Calculated properties

Calculations on the reaction Al-O + HBr → Al-Br + H-O of one molecule with one Al-O bond in non-crystalline Al₃O₃N (at one 1.84 Å bond picked as typical, with the attacked Al bonded to 4 O and 1 N, and the leaving O to 3 Al at angles of 95° and 122° to the bond, with the molecule beside it, before it reacts) with r2SCAN+rVV10 (remark: a learned potential made the glass; other bonds change too) yield a Bader charge of the attacked Al of 2.49 e, a Bader charge of the leaving O of -1.66 e, a Bader charge of the molecule's Br of -0.25 e and a Bader charge of the transferred H of 0.15 e.

With r2SCAN+rVV10, we obtain for the reaction Al-O + H2 → Al-H + H-O of one molecule with one Al-O bond in amorphous LaAlO3 (at one 1.78 Å bond picked as typical, with the attacked Al bonded to 4 O, and the leaving O to 2 Al and 1 La at angles of 114° and 122° to the bond, in the product) (remark: a learned potential made the glass; other bonds change too) a Bader charge of the attacked Al of 2.43 e, a Bader charge of the leaving O of -1.48 e, a Bader charge of the molecule's attacking H of -0.71 e and a Bader charge of the transferred H of 0.59 e.